First-principles data

formula; space group; functional; G₀W₀ valence-band complexity factor; G0W0 hole effective mass along the lightest direction [m_e]; G0W0 hole effective mass along the heaviest direction [m_e]; assured p-type complexity factor calculated with G0W0; assured G0W0 hole DOS effective mass [m_e]
TlAcO3; P21/m, monoclinic; G₀W₀@r2SCAN; 3.2; 1.47; 18.1; 3.2; 4.45